ZrTi2Ni [Cmcm], (110) surface, no spin
functional: r2SCAN meta-GGA
surface energy per unit area: 2.3 J/m2

Tl3AsSe3 (02-21) surface [R3m]
functional: r²SCAN+rVV10
surface energy per unit area: 0.3 J/m2